DFT results

formula, symmetry, case, functional, remark, result
"OH-terminated m-HfO2(-111) (terminal OH: 2.3 nm⁻², bridging OH: 2.3 nm⁻²)", -, "C atom (bonded to 2 H, O and C; one of 3 alike) of intact adsorbed (3-aminopropyl)triethoxysilane, surface concentration Γ = 0.76 nm⁻²", HSE06 ΔSCF on r2SCAN+rVV10 geometries, "not checked against measurements; partly dissociated, with a bond stretched by over 18%; a bond of the surface opens", "core-level C 1s binding-energy shift (relative to C bonded to 2 H, O and C in gaseous APTES) -0.71 eV"
clean (100) surface of silicon with p(2×2) ordering of buckled dimers, -, "C atom (in C5H7O; bonded to H and 2 C) of reacted acetylacetone (enol) (split into C5H7O (on Si) and OH (on Si)), surface concentration Γ = 0.85 nm⁻²", HSE06 ΔSCF on r2SCAN+rVV10 geometries, "not checked against measurements; other products may be lower; less sure, as electrons probably drifted into a level that the hole pulls down", ΔEB(C 1s) relative to gas-phase acacH (C bonded to H and 2 C) -0.30 eV
amorphous SiO2 surface with OH at an areal density of 4.1 nm⁻², -, "C atom (in C2H6NSi; bonded to 3 H and N) of the adsorbed product of the step O-SiH(NMe2)2* → O-SiH(NMeCH2)* + HNMe2 (earlier: SiH(NMe2)3 binds at O-H and loses NMe2 as HNMe2), surface concentration Γ = 0.69 nm⁻²", PBEsol ΔSCF on r2SCAN+rVV10 geometries, "not checked against measurements; one small patch, and a learned potential made the glass; the surface is metastable, as it has a lower form; the product may have lower forms", C 1s CLS (ref.: C bonded to 3 H and N in SiH(NMe2)3 gas) 0.25 eV
bare Ru(0001), -, "C atom (bonded to 3 H and C; C-C 1.51 Å) of intact adsorbed Si(OEt)4, coverage 0.99 per nm²", RPBE ΔSCF on r2SCAN+rVV10 geometries, "not checked against measurements; a charge-transfer final state, so the main line may lie higher", "core-level C 1s binding-energy shift (relative to C bonded to 3 H and C in gaseous Si(OEt)4, after adding the adsorbate-free surface's work function) 1.05 eV"
"NH2/H-terminated AlN(10-10) (one NH2 on each top-layer Al, one H on each top-layer N)", -, "C atom (in C4H10Al; bonded to 3 H and C; one of 2 alike) of the adsorbed product of the step N-H* + AlEt3 → N-AlEt2* + C2H6, surface concentration Γ = 1.08 nm⁻²", HSE06 ΔSCF on r2SCAN+rVV10 geometries, not checked against measurements; the product may have lower forms, C 1s core-level shift with respect to C bound to 3 H and one C in gas-phase triethylaluminum -1.39 eV
amorphous InGaZnO4 surface with OH at an areal density of 6.9 nm⁻², -, "C atom (in C6H17N2OZr; bonded to 3 H and N; one of 2 alike) of the adsorbed product of the step O-Zr(NEtMe)3* + H2O → O-Zr(NEtMe)2(OH)* + HNEtMe (earlier: Zr(NEtMe)4 binds at O-H and loses NEtMe as HNEtMe), surface concentration Γ = 0.86 nm⁻²", r2SCAN ΔSCF on r2SCAN+rVV10 geometries, "not checked against measurements; one small patch, and a learned potential made the glass; the surface is metastable, as it has a lower form; the product may have lower forms", C 1s photoemission binding-energy shift ΔEb from the C site bonded to 3 H and N in an isolated TEMAZr molecule -0.24 eV; initial-state part of the C 1s shift (relative to C bonded to 3 H and N in gaseous Zr(NEtMe)4) 0.60 eV; final-state (screening) part of the C 1s shift (relative to C bonded to 3 H and N in gaseous Zr(NEtMe)4) -0.84 eV
bare RuAl(110), -, "C atom (bonded to H, 2 C and Co; one of 6 alike) of intact adsorbed CoCp2, coverage 1.00 per nm²", PBEsol ΔSCF on r2SCAN+rVV10 geometries, "not checked against measurements; partly dissociated, with a bond stretched by over 18%; at best metastable, as a reacted form is lower", shift in C 1s core ionisation energy (binding energy plus adsorbate-free surface work function) relative to carbon attached to 4 H in CH4 gas -1.55 eV
2H-tungsten(IV) sulfide, "P63/mmc, No. 194", "C–C defect pair (C_S–C_S), 2H polytype, at the measured lattice, charge -2, atom: C with 1 C at 1.74 Å and 3 W at 2.03 Å, part of the defect", PBEsol ΔSCF on r2SCAN geometries, such values missed their lab check, ΔEB(C 1s) relative to C_S (q = -2) 0.79 eV
C, Fd-3m, "As on C's site, charge +1, atom: C with 3 C at 1.52 Å and 1 As at 1.77 Å, 1.8 Å from the defect", PBEsol ΔSCF on r2SCAN geometries, such values missed their lab check, C 1s core-level shift relative to the perfect crystal 0.77 eV
"Ir(111), with a quarter layer of O in fcc hollows (2×2)", -, "C atom (in C5MoO5; bonded to O, and to 3 Ir of the surface) of reacted Mo(CO)6 (split into C5MoO5 (on Ir and O) and CO (on Ir)), coverage 0.98 per nm²", PBEsol ΔSCF on r2SCAN+rVV10 geometries, not checked against measurements; other products may be lower, C 1s core-level shift (work function of the adsorbate-free surface added) with respect to C bound to O and Mo in gaseous molybdenum hexacarbonyl -1.95 eV
pristine Mo(110), -, "C atom (in CH3S; bonded to 3 H and S) of reacted MeSH (split into CH3S (on Mo) and H (on Mo)), surface concentration Γ = 0.89 nm⁻²", r2SCAN ΔSCF on r2SCAN+rVV10 geometries, not checked against measurements; other products may be lower, "core-level C 1s binding-energy shift (relative to C bonded to 3 H and S in gaseous MeSH, after adding the adsorbate-free surface's work function) -2.06 eV; initial-state part of the C 1s shift (relative to C bonded to 3 H and S in gaseous MeSH, after adding the adsorbate-free surface's work function) 1.01 eV; final-state (screening) part of the C 1s shift (relative to C bonded to 3 H and S in gaseous MeSH, after adding the adsorbate-free surface's work function) -3.07 eV"
"bare, unpassivated (0001) surface of the α polymorph of Al2O3", -, "C atom (bonded to 3 H and N; one of 3 alike) of intact adsorbed NMe3, surface concentration Γ = 0.73 nm⁻²", r2SCAN ΔSCF on r2SCAN+rVV10 geometries, not checked against measurements, core-level C 1s binding-energy shift (relative to C bonded to 3 H and N in gaseous NMe3) 0.15 eV; initial-state part of the C 1s shift (relative to C bonded to 3 H and N in gaseous NMe3) 1.09 eV; final-state (screening) part of the C 1s shift (relative to C bonded to 3 H and N in gaseous NMe3) -0.94 eV
pristine TiN (100) facet, -, "C atom (bonded to H, O and C, and to Ti of the surface) of intact adsorbed MeCHO, surface concentration Γ = 0.86 nm⁻²", RPBE ΔSCF on r2SCAN+rVV10 geometries, not checked against measurements, "core-level C 1s binding-energy shift (relative to C bonded to H, O and C in gaseous MeCHO, after adding the adsorbate-free surface's work function) -6.73 eV"
model 4 of a 4H-SiC slab with SiO2-covered polar surfaces, -, C atom (bonded to 3 Si at 1.79 to 1.80 Å; 2.0 Å from the defect's centre; 3.1 Å into the 4H-SiC from the interface at the C face (000-1) of 4H-SiC) at a Si vacancy (charge -2; spin moment 2 μB; 3.9 Å into the 4H-SiC from the interface at the C face (000-1) of 4H-SiC) in a stack, PBEsol ΔSCF on HSE06 geometries, atoms' shifts narrowly missed their lab check; one small model of the interface; the mean of any spin-split line, "EB(C 1s, with defect) − EB(C 1s, same atom without defect) -2.43 eV"
pristine W(110), -, "C atom (bonded to 3 H and O) of intact adsorbed MeOH, surface concentration Γ = 0.88 nm⁻²", RPBE ΔSCF on r2SCAN+rVV10 geometries, not checked against measurements, "core-level C 1s binding-energy shift (relative to C bonded to 3 H and O in gaseous MeOH, after adding the adsorbate-free surface's work function) -1.24 eV"
hydroxylated β-Ga2O3(010) at a terminal OH coverage of 5.8 nm⁻² and a bridging OH coverage of 5.8 nm⁻², -, "C atom (in C9H24HfN3; bonded to 3 H and C; one of 3 alike) of the adsorbed product of the step O-H* + Hf(NEtMe)4 → O-Hf(NEtMe)3* + HNEtMe, surface concentration Γ = 0.73 nm⁻²", HSE06 ΔSCF on r2SCAN+rVV10 geometries, not checked against measurements; the product may have lower forms, C 1s CLS (ref.: C bonded to 3 H and 1 C in gaseous Hf(NMeEt)4) -0.78 eV
"clean NiSi(010) (Pnma setting, b the shortest axis)", -, "C atom (bonded to 3 H and Si; one of 3 alike) of intact adsorbed SiMe3Cl, surface concentration Γ = 0.89 nm⁻²", PBEsol ΔSCF on r2SCAN+rVV10 geometries, "not checked against measurements; the thin slab distorts; the surface is metastable, as it has a lower form; at best metastable, as a reacted form is lower; the hole is probably overscreened in this small cell", "C 1s core-level shift (CLS) referenced to C with 3 H and one Si as neighbors in the free chlorotrimethylsilane molecule, with the adsorbate-free substrate's work function added -0.91 eV"
pristine Al(111), -, "C atom (bonded to 3 H and C; one of 2 alike) of intact adsorbed ZnEt2, surface concentration Γ = 0.91 nm⁻²", PBEsol ΔSCF on r2SCAN+rVV10 geometries, "not checked against measurements; at best metastable, as a reacted form is lower", C 1s core-level shift vs. C bonded to 3 H and C in gaseous DEZ (adsorbate-free surface work function added) -1.78 eV
pristine Pt(111), -, "C atom (in C10H9Ru; bonded to H, 2 C and Ru; one of 9 alike) of the adsorbed product of the step RuCp2 → C10H9Ru* + H* (RuCp2 dissociates at a C-H bond of a ring), surface concentration Γ = 0.94 nm⁻²", RPBE ΔSCF on r2SCAN+rVV10 geometries, "not checked against measurements; the program warned about the relaxation's electronic state; the product may have lower forms; a charge-transfer final state, so the main line may lie higher", "C 1s XPS chemical shift vs. C bonded to H, 2 C and Ru in RuCp2 vapor with the work function of the adsorbate-free surface added 0.35 eV"
pristine Rh(111), -, "C atom (bonded to 3 H and N; one of 8 alike) of intact adsorbed Hf(NMe2)4, surface concentration Γ = 1.01 nm⁻²", r2SCAN ΔSCF on r2SCAN+rVV10 geometries, not checked against measurements, "ΔBE(C 1s) vs. C bonded to 3 H and N in Hf(NMe2)4(g) after adding Φ of the adsorbate-free surface -0.31 eV; initial-state C 1s CLS (ref.: C bonded to 3 H and N in gas-phase TDMAHf, work function Φ of the adsorbate-free surface added) 2.02 eV; final-state (screening) part of the C 1s shift (relative to C bonded to 3 H and N in gaseous Hf(NMe2)4, after adding the adsorbate-free surface's work function) -2.33 eV"